DFT results

We ran r²SCAN on La2YCuO6 (space group P2/m) and found that its direction-averaged optical dielectric constant is 5.297 and its directionally averaged long-wavelength refractive index is 2.302.
When BaGa (space group R-3m, no. 166) (uniaxially strained by +1.5% along [11-20]) is calculated with r²SCAN, the lattice constant c is 27.56 Å, the volumetric mass density is 4.316 g cm⁻³, the average nearest-neighbor distance is 3.021 Å, the minimum distance from Ba to its nearest neighbors is 3.483 Å, the maximum distance from Ba to its first-shell neighbors is 3.524 Å and the mean lateral strain ε_lat is -0.217 %.
We ran WC on NiAu (space group P4/nmm, no. 129) and found that its density of states N(E) averaged over approximately E_F ± 0.2 eV is 1.100 states/eV per atom, its average Fermi velocity is 2.333 10⁵ m/s, its spin polarization around the Fermi energy is -63.44 % and its largest atomic spin magnetic moment is 0.544 μ_B.
We ran PBEsol on Hf2PbSiO8 (space group Cmm2, no. 35) and found that its lowest Γ-point phonon frequency excluding acoustic modes (imaginary reported as negative) is 65.41 cm-1.